Simulation summary

Task: estimate the r²SCAN on HSE06 geometries result for W_i in sapphire (Al2O3) (charge +1, spin 1/2, about Ci symmetry, nucleus: Al with 6 O at 1.83 to 2.01 Å, 2.86 Å from the atom with the most spin, mean of 2 alike) (remark: the sign means little, as η is near 1).
Answer: aluminum-27 nuclear quadrupole coupling eQV_zz/h -2.82 MHz

Task: estimate the r²SCAN on HSE06 geometries result for P_Al in wurtzite AlN (charge -3, spin 1/2, about C1 symmetry, nucleus: Al with 4 N at 1.85 to 1.90 Å, 4.67 Å from the atom with the most spin) (remark: this charge is never the stable one).
Answer: aluminum-27 nuclear quadrupole coupling eQV_zz/h -3.11 MHz and integrated spin magnetization in the atom's Voronoi volume 0.007 electrons